{"compound": "GaIn7P8", "space_group": "Fmm2, No. 42", "method": "DFT (r2SCAN)", "unit cell dimension a [Å]": 8.272, "b [Å]": 16.55, "unit cell dimension c [Å]": 11.69}